## tetragonal Au2TiHf (P4mm, #99)
PET-MAD-S 1.6 (machine-learned potential) results
elastic constant C44: 89.51 GPa
Poisson's ratio (Hill average): 0.308
longitudinal speed of sound in a polycrystal: 3.873 km/s
transverse speed of sound in a polycrystal: 2.041 km/s
elastic Debye temperature: 258.6 K